First-principles data

3C-SiC (No. 216), C_Si-Hᵢ pair, 3C polytype, charge 0, spin 1/2, about C3v symmetry, nucleus: C with 3 C at 1.57 Å and 1 H at 1.65 Å, part of the defect and with the most spin by HSE => isotropic ¹³C hyperfine coupling constant 86.7 MHz, ¹³C anisotropic hyperfine parameter b (A∥ = a + 2b) 51.9 MHz, spin-up minus spin-down electron count in the atom's Voronoi cell 0.447 electrons, s-orbital spin population in the atom's PAW sphere 0.022 electrons, p-orbital spin population in the atom's PAW sphere 0.282 electrons
diamond (C), Be_C-V_C pair, charge -1, spin 1/2, about Cs symmetry, nucleus: C with 4 C at 1.51 to 1.55 Å, 1.51 Å from the atom with the most spin by HSE => isotropic ¹³C hyperfine coupling constant -18.0 MHz, ¹³C anisotropic hyperfine parameter b (A∥ = a + 2b) 1.07 MHz, spin-up minus spin-down electron count in the atom's Voronoi cell -0.004 electrons, s-orbital spin population in the atom's PAW sphere -0.003 electrons, p-orbital spin population in the atom's PAW sphere -0.012 electrons